Simulation summary

1. tetragonal LaOs2Si2 in I4/mmm, r2SCAN lattice parameters and atomic positions: LAK + Boltzmann transport with a constant relaxation time (remark: the same calculation in r2SCAN missed its lab check on Hall coefficients for a constant mean free path; so anisotropic that a polycrystal's value can lie far from the mean) low-field ordinary Hall constant at 295 K for a field applied along the a direction (positive if hole-like) 4.18 ×10⁻¹⁰ m³/C, ordinary Hall resistivity per unit field ρH/B at 295 K for weak B along c (negative for electron-like conduction) 3.67 ×10⁻¹⁰ m³/C, ordinary RH at 295 K (low-field limit, directional average, negative if electron-like) 4.01 ×10⁻¹⁰ m³/C
2. cubic TaC in Fm-3m, Ti hopping between interstitial positions: r2SCAN meta-GGA (remark: not checked against measurements) Em (3D) 0.71 eV, E_sol of Ti at the highest saddle point (μ_Ti = E_bulk) 9.61 eV
3. antiparallel bilayer of MoSe2 in AbA CbC stacking, bottom-up stacking notation, uppercase anions: r2SCAN+rVV10 (remark: not checked against measurements) relative stacking energy (AbA BaB set to zero) 20.10 meV per unit cell
4. the antiphase boundary on (1 1 0) with displacement vector 1/2[1 -1 0] in L12 Al3Lu: LAK + Landauer transport (remark: the same calculation in r2SCAN missed its lab check on pure metals' clean boundaries) resistance–area product (RA) 1.43 fΩ m², mean reflection coefficient for electrons 44.7 %, areal Landauer conductance 0.3134 ×10¹⁵ S/m²
5. CH2C(C)C(CH2)O* → CH2CO* + CH2CC* on Ru(10-11): r2SCAN+rVV10//rev-vdW-DF2 (remark: not checked against measurements) reaction energy for separately adsorbed reactants and products -0.28 eV
6. bare, unpassivated (0001) surface of the α polymorph of Al2O3: PBEsol ΔSCF on r2SCAN+rVV10 geometries vacuum-referenced O 1s XPS binding energy of the interior component at a depth of roughly 3 Å (calibrated to a single measured peak) 535.46 eV
7. gas-phase reaction Mg(acnac)2 → Mg(acnac) + acnac, acnac: 4-methylamino-3-penten-2-onato: a collision-limit estimate on r2SCAN-D4//PBE0-D3(BJ) (remark: not checked against measurements) log₁₀ of the upper-bound high-pressure-limit rate coefficient in s⁻¹ at 200 °C -31.5, log₁₀ of the upper-bound high-pressure-limit rate coefficient in s⁻¹ at 300 °C -22.4, log₁₀ of the upper-bound high-pressure-limit rate coefficient in s⁻¹ at 400 °C -16.0
8. low-density a-InGaZnO4 model with ρ = 5.53 g·cm⁻³, O atom (bonded to 2 In and 1 Zn; 3.47 Å from the defect) at interstitial H (charge +1; as a hydroxyl; nearest metals Ga at 2.4 Å, Ga at 2.5 Å, In at 2.7 Å, Ga at 2.8 Å and In at 3.5 Å): HSE06 on r2SCAN geometries (remark: such values missed their lab check; a learned potential made the glass) C_Q(¹⁷O) 5.30 MHz
9. gaseous Zn(OH): PBE0-D3(BJ) electric dipole moment 1.92 D, energy of the highest occupied molecular orbital -6.28 eV, calculated HOMO–LUMO gap 3.16 eV, zero-point vibrational energy (ZPVE) 31.2 kJ mol⁻¹, standard molar entropy at 298 K 252 J/(mol K), harmonic vibrational frequency of the most intense IR band 592 cm⁻¹
10. anatase-type TiO2 with Ti-site co-doping by 1 Al and 1 V per 8 formula units, stress-free P2 structure, lowest-energy arrangement identified, parent anatase axes, a ≤ b: DFT (PBEsol) (remark: the same calculation in PBEsol on the r2SCAN+rVV10 structure missed its lab check) electronic dielectric constant along a 6.72, ε^∞_bb 6.72, ε∞ (E ∥ c) 6.42
11. N2O on θ-TaN(0001) capped by one full layer of NH standing in for the next N layer, adsorbed without dissociation, 1.12/nm²: r2SCAN+rVV10 (remark: an idealized termination; at best metastable, as a reacted form is lower in r2SCAN+rVV10) adsorbate charge state from Bader charge analysis (net charge, electron gain negative) -0.02 e, adsorbate-induced work function change 0.00 eV
12. *H2O + *O → 2 *OH over NiSi(111) (Ni/Si-terminated): harmonic transition-state theory on r2SCAN+rVV10//rev-vdW-DF2 (remark: the same calculation in rev-vdW-DF2 missed its lab check on barriers) base-10 logarithm of the per-site reverse rate constant in s⁻¹ at 300 °C and unit coverages 3.9